Calculated properties

At the LDA+U level, a Rh_Ni center in perovskite LaNiO3 in R-3c (25% Rh-doped) shows a N(E) within ~0.4 eV of E_F of 0.417 states/eV per atom, a degree of spin polarisation around E_F of 10.43 %, a M_tot per cell of 4.389 Bohr magnetons and a largest single-site spin moment (m_max) of 1.618 Bohr magnetons.

At the HSE03 level, a neutral V_Cu center in calcium copper zinc antimonide (Ca3Cu2Zn2Sb4) in P-3m1 (44-site supercell) shows a N(E) within ~0.4 eV of E_F of 0.092 states/eV per atom.

At the DFT (PBEsol) level, intermetallic Pt2NiAl3 in P4/mmm shows a N(E) within ~0.4 eV of E_F of 0.370 states/eV per atom, a polycrystalline shear modulus in the Voigt-Reuss-Hill approximation of 42.64 GPa, an E_VRH of 119.0 GPa, an elastic modulus C11 of 201.3 GPa, an elastic modulus C12 of 179.0 GPa and an elastic modulus C13 of 187.7 GPa.

According to DFT (LDA), Re substituting for In (3-fold site) in In3Se4 in R-3m (1 in 12) has a N(E) within ~0.4 eV of E_F of 0.333 states/eV per atom.

According to DFT (PBEsol), a neutral In vacancy (12-fold site) in IrIn3 in Cmcm (24-atom cell) has a N(E) within ~0.4 eV of E_F of 0.423 states/eV per atom.

At the DFT (PBEsol) level, a Ta_Hf center in intermetallic Mg2HfZrRh4 in P4/mmm (sublattice concentration 1/4) shows a N(E) within ~0.4 eV of E_F of 0.372 states/eV per atom.

According to DFT (r2SCAN), a neutral V_Al center in intermetallic Pd5Au2Al in I4/mmm (32-site supercell) has a N(E) within ~0.4 eV of E_F of 0.752 states/eV per atom.

According to GAM, a neutral V_Ti center in intermetallic YTi2Rh2 in I4/mmm (25-site supercell) has a N(E) within ~0.4 eV of E_F of 0.978 states/eV per atom.

According to MS1, a Sn_Ga center in intermetallic Sc2ZrGa2 in P4/mbm (sublattice concentration 1/12) has a N(E) within ~0.4 eV of E_F of 1.069 states/eV per atom.

According to DFT (r2SCAN), a neutral V_Co center in intermetallic SrCo2Ga2 in I4/mmm (25-site supercell) has a N(E) within ~0.4 eV of E_F of 0.682 states/eV per atom.

At the r2SCAN+SOC level, a neutral N_i center in intermetallic TiTaAl4 in Cmcm (36-site supercell) shows a N(E) within ~0.4 eV of E_F of 0.425 states/eV per atom.

At the DFT (PBEsol) level, a neutral Sn-on-Au antisite (next to 3 Bi, 2 Cu and 3 Sn) in Au2Cu2Sn3Bi in P3m1 (32-atom cell) shows a N(E) within ~0.4 eV of E_F of 0.408 states/eV per atom.